Calculated properties

Ti3Te5 (titanium telluride) (P-1) by r²SCAN+rVV10 -> total magnetic moment per atom 0.1 μB per atom
Ca2ScPuO6 (calcium scandium plutonium oxide) (P2_1/c) by r2SCAN -> total magnetic moment per atom 0.3 μB per atom
Li4Mn3Fe3Sb2O16 (P1) by r²SCAN+U -> total magnetic moment per atom 0.1 μB per atom
pyrite-type CoSe2 by r2SCAN -> total magnetic moment per atom 0.3 μB per atom
Y6Cu11O24 (yttrium copper oxide) (P-1) by r2SCAN -> total magnetic moment per atom 0.1 μB per atom
C20H22CuN4O8 (P-1) by r²SCAN+rVV10 -> total magnetic moment per atom 0.0 μB per atom
intermetallic Ba4PdSn (C2/c) by r2SCAN -> total magnetic moment per atom 0.1 μB per atom
MnNa2Si2O6 (Pnnm) by r²SCAN+U -> total magnetic moment per atom 0.0 μB per atom
TlGdP2S6 (P21) by r²SCAN+rVV10 -> total magnetic moment per atom 0.7 μB per atom
intermetallic Zr2Ag3 (P4/nmm) by r2SCAN -> total magnetic moment per atom 0.0 μB per atom
Ba2SrInO (P4/mmm) by r²SCAN+rVV10 -> total magnetic moment per atom 0.0 μB per atom
intermetallic MnRh3 (Pmmn) by r2SCAN -> total magnetic moment per atom 0.0 μB per atom
ungemachite (K3Na8Fe(NO3)2(SO4)6·6H2O) by r²SCAN+U+rVV10 -> total magnetic moment per atom 0.1 μB per atom
BiHfIrO6 (bismuth hafnium iridium oxide) (P-31c) by r2SCAN -> total magnetic moment per atom 0.2 μB per atom
Y2NiRuO6 (P21/c) by r²SCAN+U -> total magnetic moment per atom 0.0 μB per atom
intermetallic Sc3MnRu2 (P4/mmm) by r2SCAN -> total magnetic moment per atom 0.0 μB per atom
K3LiV2F9 (C2/m) by r²SCAN+U -> total magnetic moment per atom 0.0 μB per atom
RbPa2S5 (rubidium protactinium sulfide) (Immm) by r²SCAN+rVV10 -> total magnetic moment per atom 0.1 μB per atom
intermetallic MgNiRhIn (F-43m) by r2SCAN -> total magnetic moment per atom 0.1 μB per atom
LuCrB4 (Pbam) by r2SCAN -> total magnetic moment per atom 0.0 μB per atom
intermetallic Eu2RhIr3 (R-3m) by r2SCAN -> total magnetic moment per atom 2.1 μB per atom
Rb2HgFeBr6 (rubidium mercury iron bromide) (C2/m) by r²SCAN+U+rVV10 -> total magnetic moment per atom 0.0 μB per atom
YbFeRhGe2 (ytterbium iron rhodium germanide) (I-4m2) by r2SCAN -> total magnetic moment per atom 0.0 μB per atom
CoNi2Cu (R-3m) by r2SCAN -> total magnetic moment per atom 0.8 μB per atom